Calculated properties

The reaction Hf-O + H2O → Hf-OH + H-O of one molecule with one Hf-O bond in amorphous La2Hf2O7 (at one 2.27 Å bond picked as typical, with the attacked Hf bonded to 6 O, and the leaving O to 2 Hf and 2 La at angles of 90°, 97° and 171° to the bond) was studied in r2SCAN+rVV10 (remark: this method missed its lab check on reaction energies; a learned potential made the glass; other bonds change too; the search is unsure in glasses with a metal; the molecule falls apart with no barrier; the energy may include a settling of the glass), where its energy of the product minus that of the free molecule plus the empty glass equals -0.54 eV.
Within rev-vdW-DF2//r2SCAN+rVV10, the reaction AlMe3 → AlMe2* + Me* (dissociative adsorption) on bare Co(0001) (0.84 nm² cell) (remark: not checked against measurements) is found to have an E(product, best site found) − E(separated reactants) of -1.66 eV.